Calculated properties

[DFT-r2SCAN] rhombohedral SrCa2Pd3Pt6 (space group R-3m, #166): magnitude of C_Q(Ca) = 0.278 MHz, highest NQR transition frequency for Ca = 0.060 MHz
[DFT-r2SCAN] monoclinic La4CoBi (space group C2/m, #12): magnitude of C_Q(Bi) = 189 MHz, highest NQR transition frequency for Bi = 31.1 MHz
[DFT-r2SCAN] TaCrMn (space group Imma): magnitude of C_Q(Cr) = 4.63 MHz, highest NQR transition frequency for Cr = 2.47 MHz, electric field gradient (EFG) V_zz at manganese nuclei = 1.91 ×10²¹ V/m², asymmetry parameter η of the Mn EFG tensor = 0.89, magnitude of C_Q(Mn) = 15.2 MHz, highest NQR transition frequency for Mn = 4.11 MHz
[DFT-r2SCAN] tetragonal Sr2Pt4Ga3As (space group P-4m2, #115): magnitude of C_Q(As) = 53.2 MHz, highest NQR transition frequency for As = 26.6 MHz
[DFT-r2SCAN] hexagonal CaCo2Ga9 (space group P6/mmm, #191): magnitude of C_Q(Co) = 19.5 MHz, highest NQR transition frequency for Co = 4.17 MHz
[DFT-r2SCAN] orthorhombic CsMgPO4 (space group Pnma, #62): magnitude of C_Q(Mg) = 1.96 MHz, highest NQR transition frequency for Mg = 0.551 MHz, electric field gradient (EFG) V_zz at phosphorus nuclei = 0.132 ×10²¹ V/m², asymmetry parameter η of the P EFG tensor = 0.48
[DFT-r2SCAN] monoclinic Ni8GaAs2 (space group C2/m, #12): magnitude of C_Q(As) = 37.0 MHz, highest NQR transition frequency for As = 19.8 MHz
[DFT-r2SCAN] monoclinic YAc(BO3)2 (space group C2/c, #15): magnitude of C_Q(B) = 2.64 MHz, highest NQR transition frequency for B = 1.32 MHz
[r²SCAN+rVV10] monoclinic Tl2AgBiCl6 (space group P2_1/c, #14): magnitude of C_Q(Bi) = 11.4 MHz, highest NQR transition frequency for Bi = 1.78 MHz
[DFT-r2SCAN] tetragonal La2PdPt4Si3 (space group P-4m2, #115): magnitude of C_Q(Pd) = 40.1 MHz, highest NQR transition frequency for Pd = 12.0 MHz
[r²SCAN+rVV10] monoclinic C10H15NO2S (space group P2_1, #4): magnitude of C_Q(S) = 5.71 MHz, highest NQR transition frequency for S = 3.08 MHz
[DFT-r2SCAN] hexagonal TaPdCu (space group P-6m2, #187): magnitude of C_Q(Pd) = 34.7 MHz, highest NQR transition frequency for Pd = 10.4 MHz, electric field gradient (EFG) V_zz at copper nuclei = 4.34 ×10²¹ V/m², asymmetry parameter η of the Cu EFG tensor = 0.00, magnitude of C_Q(Cu) = 23.1 MHz, highest NQR transition frequency for Cu = 11.6 MHz